Simulation summary

Formula; Theory; Remark; Activation barrier from the adsorbed reactant [eV]
surface reaction Si(CH₃)₃_ads → Si(CH₃)₂_ads + CH₃_ads over Mo(110); optB88-vdW//rev-vdW-DF2; the same calculation in rev-vdW-DF2 missed its lab check; 0.55
reaction Al(CH₃)F* → AlF* + CH₃* on Al-terminated γ-TiAl(110); RPBE//rev-vdW-DF2; only an estimate, as no saddle converged; 0.52